First-principles data

r2SCAN molecular dynamics run on reconstructed m-HfO2(001), clean until 0.9 O per nm² were replaced by S, recoil ejection of S from the surface, kick along the outward normal to the S atom, which has 3 S-Hf bonds to the surface and is outermost, 1.06 nm² cell at 0 K, one trajectory after a recoil of 8.566 eV finished: instantaneous E_k of S in the surface-normal direction at 93.75 fs = 0.66 eV